{"compound": "InP model cluster In(OH)2(H2O)-PH2 at the third transition state of its indium–phosphorus bond cleavage by HF in aqueous medium", "system": "3 further explicit waters, etchant at 1 mol/L, a path on which the metal first binds the new group; at this point: In-P breaks", "method": "ωB97M-V/SMD//B3LYP-D4", "WBI(In–P_leaving)": 0.12, "intrinsic atomic orbital partial charge on the central indium atom [e]": 1.60, "IAO partial charge of the leaving phosphorus atom [e]": 0.08}
{"compound": "second activated complex formed as HCl splits the indium–phosphorus bond of InCl2(H2O)-PH2 (a cluster mimicking InP) in aqueous solution", "system": "3 further explicit waters, etchant at 1 mol/L, its parts already together, a path on which the metal first binds the new group; at this point: H transfer", "method": "ωB97M-V/SMD//B3LYP-D4", "WBI(In–P_leaving)": 0.73, "intrinsic atomic orbital partial charge on the central indium atom [e]": 1.04, "IAO partial charge of the leaving phosphorus atom [e]": 0.04}
{"compound": "fourth transition state in the aqueous oxidation of the In-P bond of In(OH)2(H2O)-PH2 (a cluster model of InP) by HO2⁻", "system": "3 further explicit waters, etchant at 1 mol/L, multistep oxidation; at this point: In-P breaks", "method": "ωB97M-V/SMD//B3LYP-D4", "WBI(In–P_leaving)": 0.13, "intrinsic atomic orbital partial charge on the central indium atom [e]": 1.53, "IAO partial charge of the leaving phosphorus atom [e]": 0.57}
{"compound": "third intermediate in the aqueous oxidation of the In-P bond of In(OH)2(H2O)-PH2 (a cluster model of InP) by H2O2 with H3O⁺", "system": "3 further explicit waters, etchant at 1 mol/L, its parts already together, multistep oxidation; at this point: with the bond whole and a new group other than water on the metal after the oxidant has split", "method": "ωB97M-V/SMD//B3LYP-D4", "WBI(In–P_leaving)": 0.55, "intrinsic atomic orbital partial charge on the central indium atom [e]": 1.43, "IAO partial charge of the leaving phosphorus atom [e]": 0.76}